Task: estimate the r2SCAN+rVV10 result for a Pca2_1 Hf0.5Zr0.5O2 (111) slab in vacuum (5 cation layers) ([001] polar axis, Hf and Zr on alternating atomic planes, H2O adsorbed on both surfaces at 5 per 45 Å² each) (remark: not checked against measurements).
Answer: change from the bulk in the spacing between cation layers 1 and 2 (counted from the polarization's positive face) 0.8 %, change from the bulk in the spacing between cation layers 2 and 3 (counted from the polarization's positive face) 0.7 %, change from the bulk in the spacing between cation layers 3 and 4 (counted from the polarization's positive face) 0.6 % and change from the bulk in the spacing between cation layers 4 and 5 (counted from the polarization's positive face) 0.6 %

Q: What does r2SCAN+rVV10 give for a free-standing (010) film of 6 cation layers cut from polar orthorhombic (Pca21) ZrO2 (polar axis c, with 2 × (O replaced by 2 F) on each face per 27 Å² cell) (remark: not checked against measurements; it may have no barrier to the lower form; only metastable)?
A: The change from the bulk in the spacing between cation layers 1 and 2 (counted from the face with the higher vacuum level) is -0.4 %, the change from the bulk in the spacing between cation layers 2 and 3 (counted from the face with the higher vacuum level) is 0.0 %, the change from the bulk in the spacing between cation layers 3 and 4 (counted from the face with the higher vacuum level) is 0.9 %, the change from the bulk in the spacing between cation layers 4 and 5 (counted from the face with the higher vacuum level) is -1.4 % and the change from the bulk in the spacing between cation layers 5 and 6 (counted from the face with the higher vacuum level) is 8.7 %.

Task: estimate the r2SCAN+rVV10 result for a freestanding (001)-oriented rutile TiO2 (P42/mnm) film 10 cation layers thick (2×2 supercell, 12 H2O adsorbed on each surface per 84 Å² cell) (remark: not checked against measurements; some molecules are loosely bound and turn easily; sensitive to the arrangement of H).
Answer: change from the bulk in the spacing between cation layers 1 and 2 (counted from the face with the higher vacuum level) 4.2 %, change from the bulk in the spacing between cation layers 2 and 3 (counted from the face with the higher vacuum level) -3.1 %, change from the bulk in the spacing between cation layers 3 and 4 (counted from the face with the higher vacuum level) 3.0 %, change from the bulk in the spacing between cation layers 4 and 5 (counted from the face with the higher vacuum level) -2.7 %, change from the bulk in the spacing between cation layers 5 and 6 (counted from the face with the higher vacuum level) 2.7 % and change from the bulk in the spacing between cation layers 6 and 7 (counted from the face with the higher vacuum level) -2.7 %

Q: What does r2SCAN+rVV10 give for an unsupported 8-cation-layer HfO2 (100) slab cleaved from the tetragonal P42/nmc phase (Miller indices referred to a 3.6 × 3.6 × 5.2 Å cell, 3 HCl adsorbed per 37 Å² surface cell on each side) (remark: not checked against measurements)?
A: The change from the bulk in the spacing between cation layers 1 and 2 (counted from the surface, mean of both faces) is -11.2 %, the change from the bulk in the spacing between cation layers 2 and 3 (counted from the surface, mean of both faces) is 6.8 %, the change from the bulk in the spacing between cation layers 3 and 4 (counted from the surface, mean of both faces) is -2.2 % and the change from the bulk in the spacing between cation layers 4 and 5 (counted from the surface, mean of both faces) is 1.4 %.

Task: estimate the r2SCAN+rVV10 result for a freestanding (110)-oriented rutile SnO2 (P42/mnm) film 8 cation layers thick (bare surfaces) (remark: this method missed its lab check).
Answer: change from the bulk in the spacing between cation layers 1 and 2 (counted from the surface, mean of both faces) 1.3 %, change from the bulk in the spacing between cation layers 2 and 3 (counted from the surface, mean of both faces) -0.1 %, change from the bulk in the spacing between cation layers 3 and 4 (counted from the surface, mean of both faces) 0.0 % and change from the bulk in the spacing between cation layers 4 and 5 (counted from the surface, mean of both faces) 0.0 %

Task: estimate the r2SCAN+rVV10 result for a freestanding ZnO thin film with (100) surfaces and 8 cation layers derived from the Fm-3m rocksalt structure (bare surfaces) (remark: this method missed its lab check).
Answer: change from the bulk in the spacing between cation layers 1 and 2 (counted from the surface, mean of both faces) -1.9 %, change from the bulk in the spacing between cation layers 2 and 3 (counted from the surface, mean of both faces) 0.6 %, change from the bulk in the spacing between cation layers 3 and 4 (counted from the surface, mean of both faces) -0.2 % and change from the bulk in the spacing between cation layers 4 and 5 (counted from the surface, mean of both faces) 0.0 %